Calculated properties

HSE predicts that MgSc2GeO6 [R-3] has a theoretical smallest direct gap of 6.679 eV. HSE06+BSE predicts that cubic lead chloride (PbCl2) [Fm-3m] has a refractive index at 589 nm with excitons of 2.435. Experiment gives PbCl2 (Pnma) a refractive index of 2.199 (298 K).